DFT results

With HSE06, we obtain for GaIrLiTa in F4̄3m, cubic a net spin moment of 0.00 μ_B/atom.

Calculations on Nd₈Th in I4/mmm, tetragonal with r2SCAN+rVV10 (remark: 4f moments left out) yield a net spin moment of 0.00 μ_B/atom.

With HSEsol, we obtain for S₆Sb₃Y in Pmn2₁, orthorhombic a net spin moment of 0.00 μ_B/atom.

Calculations on BaBi2O6 in P-31m with r²SCAN yield a net spin moment of 0.00 μ_B/atom.

Calculations on CuIn₅K₄Se₁₀ in I4̄, tetragonal with r2SCAN+rVV10 yield a net spin moment of 0.00 μ_B/atom.

Calculations on Ac3Os in Fddd with r²SCAN yield a net spin moment of 0.07 μ_B/atom.

Calculations on CuHf₅Sn₃ in P6₃/mcm, hexagonal with r²SCAN yield a net spin moment of 0.00 μ_B/atom.

With r2SCAN+U, we obtain for Ag₂NiO₄Sn in P2/m, monoclinic a net spin moment of 0.00 μ_B/atom.

With r²SCAN, we obtain for N₂O₃Si₂Ti in Cmcm, orthorhombic a net spin moment of 0.00 μ_B/atom.

Calculations on Sr2BeSi2O7 in P-421m with r²SCAN yield a net spin moment of 0.00 μ_B/atom.

With r2SCAN+rVV10, we obtain for CsP₂Se₆Y in P312, trigonal a net spin moment of 0.00 μ_B/atom.

Calculations on Cu(BF4)F in P212121 with r2SCAN+U+rVV10 yield a net spin moment of 0.00 μ_B/atom.